Simulation summary

Task: estimate the DFT-PBEsol result for Pt3Pd2 [I4/mmm] (remark: without LO-TO splitting).
Answer: ω_max(Γ) 209 cm-1

Q: What does DFT-r2SCAN give for the (11-20) surface of Ti [R-3m] (7.2 Å film)?
A: The specific surface energy is 2.02 J/m^2.
In experiments on Ti (phase not stated), the mean surface energy is 1.69 J/m² (solid-vapor, at the melting point).

Task: estimate the DFT-r2SCAN result for a vanadium atom occupying a Mo lattice site in a sheet of MoCu₂Se₄ (site fraction 1/4) (remark: doubtful).
Answer: total magnetization of the cell 0.500 μB and largest local magnetic moment (spin contribution) 0.064 μB

Task: estimate the HSEsol result for Al_Ge (site 1 of 3) in ordered SrSi₀.₂₅Ge₀.₇₅ [No. 25] (site fraction 1/12).
Answer: density of states within about 0.4 eV of the Fermi energy 0.252 states/eV per atom

Task: estimate the DFT-PBEsol result for Na2PuCl6 [C2/m].
Answer: atomic volume 28.0 Å^3/atom

Q: What does DFT-r2SCAN give for ordered Cd₀.₄Zn₀.₆S₀.₂Te₀.₈ [No. 160]?
A: The direction-averaged hole mass mh (harmonic mean) is 0.254 m0.

Q: What does DFT-HSE06 give for PuH3 [P63/mmc] (remark: not the ground state)?
A: The density of states within about 0.4 eV of the Fermi energy is 0.030 states/eV per atom, the spin polarisation of the electronic states near the Fermi level is 99.69 % and the largest local magnetic moment (spin contribution) is 4.059 μB.

Q: What does DFT-r2SCAN give for neutral Vac_Ba (site 2 of 2) in SnFe₂Ba₃O₉ [No. 123] (periodic cell with 30 atoms)?
A: The average outward displacement of the defect's nearest neighbors is 0.014 Å and the max. displacement of host atoms is 0.116 Å.

Task: estimate the DFT-r2SCAN result for neutral Ru_Ta in RuTaSi [No. 62] (periodic cell with 24 atoms).
Answer: density of states within about 0.4 eV of the Fermi energy 0.506 states/eV per atom

Task: estimate the DFT-HSE06 result for Ti_Ta in IrTa [No. 141] (site fraction 1/18).
Answer: substitution energy E_sub -0.58 eV

Q: What does DFT-r2SCAN give for Cd_In (11-fold site) in In₅PtCa [No. 123] (site fraction 1/20)?
A: The a-axis length is 4.698 Å, the lattice parameter c is 7.507 Å, the ⟨d⟩ from the doped site to its 11 NNs is 3.157 Å and the relative change in volume per atom is -0.338 %.

Q: What does r2SCAN+D3(BJ) give for Cl_S (next to 2 Pt and 1 Zr) in Pt₃ZrS₃Se₅ [No. 6] (site fraction 1/6)?
A: The a-axis length is 6.227 Å, the b-axis length is 3.678 Å, the lattice parameter c is 11.48 Å, the ⟨d⟩ from the doped site to its 3 NNs is 2.776 Å and the relative change in volume per atom is 0.863 %.

Task: estimate the rVV10 result for Mo substituting for Nb in 2H-NbSe2 [P63/mmc] (1 in 8).
Answer: density of states within about 0.4 eV of the Fermi energy 0.708 states/eV per atom

Q: What does DFT-HSE06 give for neutral Y_In (site 2 of 2) in In₂YKBr₆ [No. 146] (periodic cell with 30 atoms)?
A: The theoretical largest spacing between adjacent energy levels near the Fermi level is 2.156 eV, the theoretical HOMO-LUMO gap is 0.752 eV, the total magnetization of the cell is 2 μB and the largest local magnetic moment (spin contribution) is 0.574 μB.

Task: estimate the r2SCAN+D4 result for a 2D slab of gallium(I) chloride [No. 12] (2 monolayers).
Answer: ionization potential 4.85 eV

Task: estimate the DFT-HSE06 result for BaSrTiRuO6 [F-43m].
Answer: E_f -2.54 eV atom⁻¹